Simulation summary

## diamond cubic Si [Fd-3m], Rh on Si's site, net spin 1 μB at charge 0 and 0 μB at charge -1
HSE results
remark: such barriers missed their lab check, and real ones can be far lower
Marcus barrier for electron capture in charge state 0: 0.01 eV
activation barrier for capture of a hole at charge -1, Marcus model: 0.63 eV

## monoclinic hafnium dioxide, C at an interstitial site, M_tot = 1 μ_B at q = -3, M_tot = 0 μ_B at q = -4, metastable state at q = -4
r²SCAN results
remark: one charge is never the lowest (negative U); the same atoms are lower as another defect; the host also self-traps holes; such barriers missed their lab check, and real ones can be far lower
activation barrier for capture of a hole at charge -4, Marcus model: 1.07 eV

## α-quartz SiO2 [P3221], As on Si's site next to interstitial H, net spin 1 μB at charge +1 and 0 μB at charge 0, in a metastable form at charge 0
HSE results
remark: one charge is never the lowest (negative U); such barriers missed their lab check, and real ones can be far lower
Marcus barrier for electron capture in charge state +1: 2.40 eV
classical barrier to hole trapping by the defect in charge state 0, from configuration-coordinate curves: 0.10 eV
activation barrier for capture of a hole at charge 0, Marcus model: 0.03 eV

## 4H-SiC [P63mc], vacancy of C next to a vacancy of C, on the hexagonal site of C and the quasi-cubic site of C, net spin 1 μB at charge +3 and 0 μB at charge +2
DD-r2SCAN results
remark: the pair isn't bound at some charges; other motions may carry the capture; one vibration describes it poorly; such barriers missed their lab check, and real ones can be far lower
Marcus barrier for electron capture in charge state +3: 1.91 eV

## β-gallia, O-site vacancy neighboring an O-site vacancy, O sites with 3 Ga ligands, mean bond length 1.91 Å, and 3 Ga ligands, mean bond length 1.87 Å, net spin moment 1 μB when the charge is +3 and 0 μB when it is +2, metastable geometry at charge +3
r²SCAN results
remark: one charge is never the lowest (negative U); the pair isn't bound at some charges; one charge would lose its carrier to a band; the host also self-traps holes; from an extrapolated curve; such barriers missed their lab check, and real ones can be far lower
activation barrier for capture of a hole at charge +2, Marcus model: 0.30 eV